Simulation summary

PBEsol+DMFT gives K substituting for Cs in Cs2CoS2F (P-3m1) (1 in 8) a largest local d moment surviving at long times in the paramagnet of 0.000 μB and a maximum equal-time d-shell moment of 1.320 μB. r²SCAN+D3(BJ) predicts that a two-dimensional crystal of monoclinic ScSbS₃ (No. 11) (1 layer) has an average electron effective mass of 0.58 m_e. r2SCAN meta-GGA gives a gold substitutional on platinum in orthorhombic BiInPt₂Ti₂ (No. 43) (1 in 8) a total spin moment ms of the cell of 1 μB and a maximum site-projected spin moment of 0.829 μB. DFT (PBEsol) predicts that a neutral ruthenium-site vacancy in cubic IrRuMnGe (No. 216) (32-atom cell) has an average DOS within approximately ±0.4 eV of the Fermi level of 0.505 states/eV per atom, a spin polarization near the Fermi level of 86.86 %, a total spin moment ms of the cell of 30.06 μB and a maximum site-projected spin moment of 3.463 μB. MACE-MPA-0 (machine-learned potential) gives tetragonal Cu₂PtFe (110) (No. 99) (3.8 Å film) a surface energy σ of 1.7 J/m². HSE06 hybrid DFT predicts that a neutral gold-site vacancy (site 1 of 4) in monoclinic BiCu₄Au₈ (No. 12) (26-atom cell) has an average DOS within approximately ±0.4 eV of the Fermi level of 0.274 states/eV per atom. r2SCAN meta-GGA predicts that monoclinic GaBAl₃N₅ (No. 8) has an atomic volume of 10 Å³ per atom. optPBE-vdW gives the (110) surface of WCo3Al2 (P4/mmm) (3.9 Å film) a magnetic moment per atom of 0.3 Bohr magnetons per atom. r2SCAN meta-GGA gives orthorhombic BiSb₃Te₆ (100) (No. 44) (4.3 Å film) (remark: doubtful) an E_vac − EF of 4.1 eV. DFT (PBEsol) predicts that a neutral Ti-on-Ta antisite in TiTaAlN (P-6m2) (32-atom cell) has an average DOS within approximately ±0.4 eV of the Fermi level of 0.422 states/eV per atom. vdW-DF predicts that Nb2MoWS6Se2 (P1) (remark: doubtful: it includes the strain energy of another functional's geometry) has an enthalpy of mixing ΔH_mix from the Cm end members NbMoS₃Se and NbWS₃Se of -0.826 meV per atom. r2SCAN meta-GGA gives TiRuFeAl (F-43m) an average DOS within approximately ±0.4 eV of the Fermi level of 0.795 states/eV per atom, a spin polarization near the Fermi level of -70.69 % and a maximum site-projected spin moment of 1.340 μB. r2SCAN meta-GGA gives Ga19Sn2P15Sb6 (Cm) (close pair) a pair interaction energy (negative = attractive) of 0.011 eV. DFT (PBEsol) gives a nitrogen substitutional on carbon (site 3 of 3) in rhombohedral AlRuTi₅C₃ (No. 160) (1 in 12) an average DOS within approximately ±0.4 eV of the Fermi level of 0.461 states/eV per atom. r²SCAN+SOC predicts that a two-dimensional crystal of monoclinic MoW₂Ta₂S₁₀ (No. 8) (2 layers) has an average DOS within approximately ±0.2 eV of the Fermi level of 0.215 states/eV per atom. DFT (PBEsol) gives a cadmium substitutional on gallium (site 1 of 3) in trigonal AlGaAs₂ (No. 156) (1 in 12) (remark: doubtful: the moment doesn't fit the electron count, so bands are partly filled on this k-mesh) a total spin moment ms of the cell of 0.555 μB and a maximum site-projected spin moment of 0.057 μB. r2SCAN meta-GGA gives WSn3S4Se4 (R3m) a unit cell dimension a of 7.588 Å and a c of 18.20 Å. DFT (PBEsol) gives neutral antisite titanium on the palladium sublattice (site 1 of 4) in tetragonal Pd₉TiMg₂ (No. 123) (48-atom cell) an average DOS within approximately ±0.4 eV of the Fermi level of 0.749 states/eV per atom. r2SCAN meta-GGA predicts that monoclinic In₃Ti₄Hf₂ (100) (No. 12) (6.9 Å film) has an E_vac − EF of 3.9 eV. r2SCAN meta-GGA gives monoclinic Mo₄W₃Ta₄ (No. 12) a unit cell dimension a of 28.70 Å, a b of 4.510 Å, a c of 2.799 Å, a ρ of 15.24 g/cc, an average nearest-neighbor distance of 2.746 Å and a conventional unit cell angle β of 93.44 °. AM05 predicts that a neutral palladium-site vacancy (4-fold site) in trigonal Pd₂P (No. 157) (27-atom cell) has an average DOS within approximately ±0.4 eV of the Fermi level of 0.514 states/eV per atom. MACE-MPA-0 (machine-learned potential) predicts that a zirconium substitutional on titanium (site 2 of 2) in tetragonal NbTi₄HfN₆ (No. 123) (1 in 16) has a ΔE_sub of 0.4 eV. TM gives a silver substitutional on magnesium in antifluorite PbMg₂ (1 in 16) an average DOS within approximately ±0.4 eV of the Fermi level of 0.171 states/eV per atom. r2SCAN meta-GGA predicts that a neutral Cr-on-Ti antisite in TiV2Cr (P4/mmm) (32-atom cell) has an average DOS within approximately ±0.4 eV of the Fermi level of 1.348 states/eV per atom. r2SCAN meta-GGA predicts that monoclinic PdPt₄Fe₅ (No. 10) has an atomic volume of 14 Å³ per atom. r²SCAN+SOC gives monoclinic Mo₂WNb₃ (No. 8) an average DOS within approximately ±0.2 eV of the Fermi level of 0.605 states/eV per atom. OFR2 predicts that a neutral platinum-site vacancy in orthorhombic PtRh₂Y₅ (No. 69) (32-atom cell) has an average DOS within approximately ±0.4 eV of the Fermi level of 0.889 states/eV per atom. r²SCAN+SOC predicts that tetragonal Al₄PdSi (110) (No. 141) (10.5 Å film) (remark: doubtful) has an average DOS within approximately ±0.2 eV of the Fermi level of 0.322 states/eV per atom. MACE-MPA-0 (machine-learned potential) gives Co8In (I4/mmm) a C44 of 111.4 GPa, a Poisson's ratio νH in the Hill approximation of 0.292, a polycrystalline longitudinal elastic wave velocity vl of 5.565 km s⁻¹, a transverse elastic wave velocity in the polycrystal of 3.014 km s⁻¹ and a Debye temperature from elastic constants of 437.3 K. TPSS predicts that trigonal In₆Ga₁₂As₃Bi₂Sb₁₃ (No. 157) (middle pair) (remark: doubtful: it includes the strain energy of another functional's geometry) has a pair interaction energy (negative = attractive) of -0.054 eV. HSE06 hybrid DFT predicts that SrPb2Se3 (Immm) has a calculated E_gap of 1.8 eV. DD-r²SCANH gives hexagonal SrKSb (No. 194) (remark: doubtful: the step to a band edge, which was taken from another method's bands, may not hold here) a calculated largest Eg near the Fermi energy of 1.483 eV and a calculated occupied-unoccupied gap of 1.483 eV.